Computed values

the aqueous cleavage of the Si-O bond of SiF3-OSiH3 (a cluster model of SiO2) by NH3, 3 further explicit waters, etchant at 1 mol/L, associative path by PBE0-D3(BJ)/SMD//B3LYP-D4 (remark: this method missed its lab check; the change with temperature is unreliable) => log10 of the Eyring rate per bond in s⁻¹ (80 °C, 1 mol/L of etchant) 1.0
coordination of the CH3O3S⁻ anion to [Cu(H2O)4]⁺ in water to yield neutral [Cu(CH3O3S)(H2O)3] and release one H2O, ligand, in any protonation state: methanesulfonate by ωB97M-V/C-PCM//B3LYP-D4 with no outer waters (remark: the same calculation in ωB97M-V/SMD missed its lab check) => log10 of the binding constant at 25 °C 1.9
the aqueous cleavage of the Ti-N bond of Ti(NH2)3-NHTi(NH2)3 (a cluster model of a nitrogen-rich nitride of Ti) by OH⁻, 3 further explicit waters, etchant at 1 mol/L, hydrolysis by PBE0-D3(BJ)/SMD//B3LYP-D4 (remark: this method missed its lab check; the metal has fewer neighbors than in many solids, so may react far more easily than its film; the metal may hold too few waters; ωB97M-V's barriers on metals are below measured ones; forms with a further bridge, which can be much lower, were left out) => Gibbs energy barrier at 25 °C (largest rise from the reactants or any minimum reached first) 24.8 kJ/mol, log10 of the Eyring rate per bond in s⁻¹ (25 °C, 1 mol/L of etchant) 8.4
initially unpassivated molybdenum (110) surface with fluorine adsorbed to an areal density of 21.5 atoms/nm², A = 0.84 nm² per surface cell by RPBE//r2SCAN+rVV10 (remark: a rebuilt layer, which a real surface needn't reach; r2SCAN+rVV10 missed its lab check on level shifts) => work function 6.05 eV, change in work function from the unmodified surface 1.67 eV
wurtzite-type AlN(0001) capacitor with O-terminated IrO2(101) electrodes at zero bias, monodomain film of 8 cation layers, rutile IrO2 electrodes strained to the film lattice by r2SCAN+rVV10 (remark: not checked against measurements) => lower principal strain of the electrode to fit the film (positive if tensile) -2.4 %, higher principal strain of the electrode to fit the film (positive if tensile) 3.5 %
wurtzite zinc(II) oxide, zinc-site sodium neighboring zinc-site magnesium, in the q = -1 charge state by r2SCAN => Bader charge of Zn (one atom 4.0 Å from the defect's centre) 1.27 e, Bader charge of Zn (one atom 4.3 Å from the defect's centre) 1.27 e, Bader charge of O (one atom 4.6 Å from the defect's centre) -1.28 e, Bader charge of Zn (mean over 2 atoms 4.6 Å from the defect's centre) 1.27 e
InGaZnO4 in a low-density amorphous state at 5.53 g/cm³, In atom (bonded to 6 O; 2.56 Å from the defect) at interstitial H (charge +1; as a hydroxyl; nearest metals Zn at 2.4 Å, Ga at 2.5 Å, Ga at 2.5 Å, In at 2.6 Å and In at 3.0 Å) by HSE06 on r2SCAN geometries (remark: such values missed their lab check, which had only other elements; a learned potential made the glass) => quadrupole coupling C_Q of ¹¹⁵In 250 MHz
W→Ir substitution (W in place of Ir) at the Σ3 (112)[1-10] symmetric tilt GB in CsCl-structure IrAl, 0.88 nm² per solute atom by r2SCAN (remark: not checked against measurements) => Rice-Wang change in the work of separation per solute atom (negative if embrittling) (solute at its most stable site on either fracture surface) 0.44 eV, change in the work of separation per area (solute at its most stable site on either fracture surface) 0.08 J/m², free-surface segregation energy from a substitutional site in bulk IrAl (negative if bound) (solute at its most stable site on either fracture surface) 0.18 eV
α-cristobalite SiO2(101) surface with 4.9 single silanol groups per nm², C atom (in C12H31MoN4; bonded to 3 H and N; one of 4 alike) of the adsorbed product of the step O-H* + Mo(NtBu)2(NMe2)2 → O-Mo(NtBu)(NHtBu)(NMe2)2*, surface coverage 0.61 nm⁻² by PBEsol ΔSCF on r2SCAN+rVV10 geometries (remark: not checked against measurements; the product may have lower forms) => core-level C 1s binding-energy shift (relative to C bonded to 3 H and N in gaseous Mo(NtBu)2(NMe2)2) -0.18 eV
monoclinic hafnium dioxide, hafnium-site copper, charge state +1, total spin 1, approximate point group C1 by DD-PBE0 on HSE06 geometries (remark: a lower, rearranged state exists; the ground state is unsure) => net spin on all the Cu atoms 0.01 electrons, net spin on all the Hf atoms -0.05 electrons, net spin on all the O atoms 2.04 electrons
a-InGaZnO (In:Ga:Zn = 2:1:2), Zn atom (bonded to 5 O; to 6 O without the defect; 2.84 Å from the defect) at an O vacancy holding two H (charge +2; as one H on metal and a hydroxyl; the missing O was bonded to 2 In and 2 Zn; nearest metals In at 2.2 Å, In at 2.6 Å, Zn at 2.7 Å, Zn at 3.0 Å and In at 3.8 Å) by HSE06 on r2SCAN geometries (remark: such values missed their lab check; a learned potential made the glass; the structure isn't a minimum in HSE06) => quadrupole coupling C_Q of ⁶⁷Zn -30.9 MHz
2×2 Ga adatom structure of clean GaN(000-1), reaction Ga(CH3)3(g) → Ga(CH3)2* + CH3* (dissociative adsorption; Ga(CH3)2 goes to the N rest atom and CH3 to the Ga adatom) at an adatom and the nearest rest atom (bare Ga and bare N), lateral cell area of 1.05 nm² by RPBE//r2SCAN+rVV10 (remark: not checked against measurements) => adsorption energy before reaction (negative if bound) -0.57 eV, reaction energy (from the separated reactants to the product) -2.13 eV
orthorhombic Al6Re in Cmcm, no. 63, chemical (antisite) disorder, LRO parameter 0.00, ordered = 1, random = 0, no phonons, orientation-averaged by PBEsol + Kubo-Greenwood (remark: not checked against measurements; the perfect host distorts too; the lattice partly rebuilt itself on relaxing; a cell changed shape, which a film might not allow; not fully relaxed) => residual resistivity 140 μΩ cm
gaseous AsOCl2, name: dichlorooxoarsenic by ωB97M-V//ωB97X-D3(BJ) (remark: not checked against measurements; spin-contaminated) => vertical ionization energy 10.67 eV
wurtzite AlN in P63mc, interstitial C, charge +2, atom: C with 1 N at 1.19 Å and 1 Al at 1.92 Å, part of the defect by r2SCAN => Bader charge of C (ground state) 0.67 e
Si(111), with one CH3 on each top Si atom, etch step (*Si)3Si(CH3) + H2O(g) → (*Si)3Si(OH) + CH4(g) (H2O replacing CH3), A = 1.15 nm² per surface cell by ωB97M-V//r2SCAN+rVV10 (remark: r2SCAN+rVV10 missed its lab check on barriers) => activation barrier (from the adsorbed state) 2.85 eV, transition-state energy (relative to the separated reactants) 2.74 eV, reverse barrier (from the adsorbed products) 3.73 eV, overall barrier (largest rise from any state to a later one, desorption included) 2.85 eV
clean m-ZrO2(-111), C atom (in C3H9Si; bonded to 3 H and Si; one of 3 alike) of the adsorbed product of the step SiMe3(NMe2) → SiMe3* + NMe2*, surface coverage 0.75 nm⁻² by PBEsol ΔSCF on r2SCAN+rVV10 geometries (remark: not checked against measurements; the product may have lower forms) => core-level C 1s binding-energy shift (relative to C bonded to 3 H and Si in gaseous SiMe3(NMe2)) -0.36 eV
amorphous Si3N4 surface with 4.3 NH2 nm⁻² and 4.3 NH nm⁻², tris(cyclopentadienyl)lanthanum adsorbed, slab cell with a surface area of 1.16 nm² by r2SCAN+rVV10 (remark: one patch of a glass that a learned potential made; the slab has a lower form) => change in the cell's dipole moment on adsorption (positive if its positive end points outward) -0.59 e Å, zero-point correction to the adsorption energy 0.05 eV, harmonic entropy of adsorption (250 °C, 1 bar) -209 J/(mol K)
beta-gallia in C2/m, no. 12, hydrogen in an interstitial position neighboring oxygen-site nitrogen, charge 0, at a 3-fold site of O, Cs symmetry, local vibrational mode: the highest of 3, mainly a stretch of N-H by r2SCAN => share of the mode's kinetic energy (on the defect's H) 0.94, share of the mode's kinetic energy (on the defect's N) 0.06
Ge–O scission by OH⁻(aq) in the GeF3-OSiH3 cluster representing the oxide of SiGe, plus 3 explicit H2O, etchant conc. 1 M, proceeding associatively by PBE0-D3(BJ)/SMD//B3LYP-D4 (remark: this method missed its lab check; no saddle was found, so a constrained structure stands in for it; in ωB97M-V/SMD it lies below a neighboring minimum, so is no barrier from that side) => Gibbs energy of the first transition state relative to the separated reactants (Ge-O forms and H transfer, 25 °C) 37.9 kJ/mol
aqueous half-reaction [Ru(C6H5N3)(H2O)5]³⁺ + e⁻ ⇌ [Ru(C6H5N3)(H2O)5]²⁺, ligand, in any protonation state: benzotriazole by PBE0-D3(BJ)/SMD//B3LYP-D4 with 12 explicit outer waters (remark: the method's mean absolute error on like measurements is 0.19 V; a structure keeps a stray imaginary mode) => standard reduction potential vs SHE 0.49 V
Mg/Zr co-substituted wurtzite AlN with cation-site fractions of 16.7% Mg and 16.7% Zr, no applied stress, one SQS realization with cell contents Al32Mg8Zr8N48 by HSE06 => longitudinal sound speed along c at open circuit 8.68 km/s
vacant O site in amorphous In–Ga oxide (In:Ga = 1:2), independent structural model 2 with 180 atoms by r2SCAN (remark: a learned potential made the glass; not checked against measurements; the RPA puts such levels lower in energy; corrected for the glass's own relaxation) => transition level below conduction band (+2/0, between each charge's most stable site) -0.16 eV
the gas-phase reaction AlH2(OtBu) → AlH + tBuOH by ωB97M-V//PBE0-D3(BJ) (remark: not checked against measurements) => reaction enthalpy at 298 K 247.2 kJ/mol, Gibbs energy of reaction at 298 K and 1 bar 206 kJ/mol, Gibbs energy of reaction at 500 K and 1 bar 177 kJ/mol, Gibbs energy of reaction at 700 K and 1 bar 149 kJ/mol
gas-phase silyl group transfer between TaCl5 and SiHCl3 producing Ta(SiCl3)Cl4 and HCl by ωB97X-D3(BJ) => Ta-Cl distance (reacting bond in the first reactant) 2.27 Å, Ta-Cl Mayer bond order (reacting bond in the first reactant) 1.22, Hirshfeld charge on the Ta in the first reactant 0.61 e, H-Si distance (reacting bond in the second reactant) 1.47 Å, H-Si Mayer bond order (reacting bond in the second reactant) 0.94
SiH2Cl2* on Si-terminated CoSi2(111) precovered with 16.1 Si*/nm², lateral cell area: 1.12 nm² by rev-vdW-DF2 => Cl-Si bond length within the adsorbate 2.06 Å, longest Si-H bond length within the adsorbate 1.49 Å
product-side complex on the gas-phase silylation pathway from Rh(CH2CHCH2)3 + SiH4 to Rh(CH2CHCH2)2(SiH3) + CH3CHCH2, singlet spin state by r2SCAN-D4//ωB97X-D3(BJ) (remark: not checked against measurements) => enthalpy at 298 K relative to the separated reactants -77.5 kJ/mol
an isolated pair of neutral O and Na atoms, lowest electronic state found by scalar-relativistic r2SCAN => energy of the next electron configuration found above the lowest (0.07 Å apart) 0.90 eV, energy of the next electron configuration found above the lowest (0.2 Å apart) 0.62 eV, energy of the next electron configuration found above the lowest (0.25 Å apart) 0.57 eV, energy of the next electron configuration found above the lowest (0.3 Å apart) 0.25 eV, energy of the next electron configuration found above the lowest (0.35 Å apart) 0.12 eV, energy of the next electron configuration found above the lowest (0.4 Å apart) 0.11 eV
dissociation of adsorbed AlH(CH3)2I into Al(CH3)2I* and H* on Al-terminated θ-CuAl2(001) by harmonic transition-state theory on r2SCAN+rVV10//rev-vdW-DF2 (remark: the same calculation in rev-vdW-DF2 missed its lab check on barriers) => log10 of the forward rate constant in s⁻¹ (200 °C) 8.6, log10 of the forward rate constant in s⁻¹ (300 °C) 9.3, log10 of the forward rate constant in s⁻¹ (400 °C) 9.7, log10 of the backward rate constant in s⁻¹ (300 °C, per site at unit coverages) 10.5
bare Ru(0001), surface Ru atom (bonded to 9 Ru, and to S of the adsorbate; level with the adsorbate-free surface's top heavy atom; one of 2 alike) beside reacted MeSH (split into CH3S (on Ru) and H (on Ru)), coverage 0.99 per nm² by RPBE ΔSCF on r2SCAN+rVV10 geometries (remark: its lab check passed, but had no case like this; other products may be lower) => core-level Ru 3d5/2 binding energy (from the Fermi level, calibrated to one measured line) 279.73 eV, core-level Ru 3d5/2 binding-energy shift (relative to the substrate's own line) -0.27 eV
ZrO2 in the tetragonal P42/nmc structure with Ni replacing 9.38% of the cations, charge-balanced by vacancies on 4.69% of the O sites, no applied stress, one SQS realization with cell contents Zr29Ni3O61 by PBEsol (remark: not checked against measurements) => mean optical permittivity 5.67
gas-phase reaction Al(CH3CH(CH3)O)Cl2 → AlCl2 + CH3CH(CH3)O by a collision-limit estimate on ωB97M(2)//PBE0-D3(BJ) with Lindemann falloff (remark: not checked against measurements) => log10 of an upper bound on the rate constant in s⁻¹ (300 °C, in 100 Pa of N2) -23.9